Simulation summary

## AlScB2N4 (#6)
PBE results
remark: doubtful: it includes the strain energy of another functional's geometry
formation energy referenced to the Pmn21 phases of AlBN2 and ScBN2: 140.4 meV/atom